When the band of the O-H stretch of hydrogen-bonded OH bonded to Si (the higher in wavenumber of 2 such; one mode per cell) at the reacting site before the step O-H* + Si(nPr)(OMe)3 → O-Si(OMe)3* + C3H8 on amorphous SiO2 surface carrying 4.1 × 10¹⁴ OH/cm² (1.5 nm² cell) is calculated with rev-vdW-DF2 (remark: one small patch, and a learned potential made the glass), the mean length of the stretching bonds is 0.985 Å.